HfO2 [Pca21], C on O's site next to N on O's site, charge +3, at a 3-fold site of O, C1 symmetry, local vibrational mode: the 2nd highest of 2
functional: r2SCAN
remark: the structure may be metastable in r2SCAN
share of the mode's kinetic energy (on the defect's N): 0.46
share of the mode's kinetic energy (on the defect's C): 0.34
share of the mode's kinetic energy (on an O 1.45 Å from the defect's C): 0.10

wurtzite GaN [P63mc], B on Ga's site next to Li on Ga's site, charge -1, C1 symmetry, local vibrational mode: the 2nd highest of 9
functional: r2SCAN
remark: may lie within the host's longitudinal optical band
share of the mode's kinetic energy (on the defect's B): 0.36
share of the mode's kinetic energy (on an N 1.66 Å from the defect's B): 0.11
share of the mode's kinetic energy (on an N 1.60 Å from the defect's B): 0.09
share of the mode's kinetic energy (on an N 1.67 Å from the defect's B): 0.05
share of the mode's kinetic energy (on an N 1.65 Å from the defect's B): 0.05
share of the mode's kinetic energy (on an N 1.96 Å from the defect's Li, the higher in share of 2 such): 0.05

wurtzite ZnO, Li on the Zn site next to Al on the Zn site, charge 0, Cs symmetry, local vibrational mode: the 6th highest of 10, in a phonon gap
functional: r2SCAN
share of the mode's kinetic energy (on an O 1.94 Å from the defect's Li): 0.21
share of the mode's kinetic energy (on the defect's Li): 0.21
share of the mode's kinetic energy (on an O 1.76 Å from the defect's Al): 0.07
share of the mode's kinetic energy (on a nearby Zn): 0.07
share of the mode's kinetic energy (on an O 1.80 Å from the defect's Al, the higher in share of 2 such): 0.06
share of the mode's kinetic energy (on an O 1.79 Å from the defect's Al): 0.06